{"formula": "Hf₂Au₃", "sg": "P4/nmm, tetragonal", "xc": "PET-OMat-S (machine-learned potential)", "C44 [GPa]": 71.90, "Poisson's ratio (Voigt–Reuss–Hill average)": 0.328}
{"formula": "MgCd2ZnTe2S2", "sg": "Cmm2", "xc": "HSE03", "theoretical band-gap energy [eV]": 1.48}
{"formula": "CsPbAs(010) slab", "sg": "R3m, rhombohedral", "case": "15.3 Å thin film", "xc": "DFT-LDA", "remark": "doubtful: it includes the strain energy of another functional's geometry", "E_surf [J m-2]": 0.42}
{"formula": "RbCuC₂", "sg": "P4₂/mmc, tetragonal", "case": "K replacing Rb, 1 out of 8", "xc": "HSE06 hybrid DFT", "theoretical widest band gap in the vicinity of the Fermi level [eV]": 3.134, "theoretical energy separation between the highest filled and lowest empty states [eV]": 3.134}
{"formula": "YMoN3", "sg": "C2/c", "case": "(001) surface, 11.5 Å film", "xc": "r2SCAN meta-GGA", "valence band maximum below the vacuum level [eV]": 5.84}
{"formula": "AuInCr4S8", "sg": "F-43m", "case": "neutral Cr vacancy, 28-atom cell", "xc": "CAM-B3LYP", "theoretical widest band gap in the vicinity of the Fermi level [eV]": 3.206, "theoretical energy separation between the highest filled and lowest empty states [eV]": 3.206, "net spin magnetisation per cell [Bohr magnetons]": 18, "largest local spin magnetic moment μ_spin [Bohr magnetons]": 3.032}
{"formula": "A15 Mo₃Al", "case": "Sn replacing Al, 1 out of 8", "xc": "DFT (PBEsol)", "average DOS within approximately ±0.4 eV of the Fermi level [states/eV per atom]": 0.461}
{"formula": "IrRhPd(101̄0) slab", "sg": "P3̄m1, trigonal", "case": "9.4 Å thin film", "xc": "DFT (PBEsol)", "average DOS within approximately ±0.2 eV of the Fermi level [states/eV per atom]": 1.457}